| crystal | system | functional | remark | electron binding energy of occupied level 25, numbered downward from the highest with degenerate levels taken together [eV] | electron binding energy of occupied level 26, numbered downward from the highest with degenerate levels taken together [eV] | electron binding energy of occupied level 27, numbered downward from the highest with degenerate levels taken together [eV] |
|---|---|---|---|---|---|---|
| gaseous SiCl2(NEt2) | name: dichloro(diethylamido)silicon | G0W0@ωB97X-D3(BJ)//ωB97X-D3(BJ) | not checked against measurements | 24.9 | 25.5 | 28.3 |